Mg3Sn5O8 (Cmm2), sheet, 1 layer by HLE17 (remark: doubtful) -> ionisation energy 5.95 eV
Ba₂HPPd (P2₁/m, monoclinic), (010) surface plane, 8.8 Å thick film by EV93 -> ionisation energy 2.25 eV
K2HOBr (P21/m), (100) surface, 12.6 Å film by WC -> ionisation energy 4.48 eV
IK₂O₆Y (Fm3̄m, cubic), (110) surface plane, 5.8 Å thick film by HSE06 hybrid DFT -> ionisation energy 6.64 eV
Ga₂SSe (R3m, rhombohedral), freestanding sheet, 3 monolayers by rev-vdW-DF2 (remark: doubtful) -> ionisation energy 6.03 eV
I₂PdSe₆ (P1̄, triclinic), freestanding sheet, 1 layer thick by HSE06+D3 -> ionisation energy 6.37 eV
AgCrSrTe₃ (P2₁/m, monoclinic), (010) surface plane, 8.4 Å thick film by HSE06 hybrid DFT -> ionisation energy 4.98 eV
FeO₅Ti₂ (Cmcm, orthorhombic), (001) surface plane, 20.0 Å thick film by r2SCAN meta-GGA -> ionisation energy 3.73 eV